DFT results

PET-OMat-S (machine-learned potential) run on Au₂SnGeTe₄ [Fmm2, no. 42] (remark: without LO-TO splitting) finished: highest optical phonon frequency at Γ = 198 cm^-1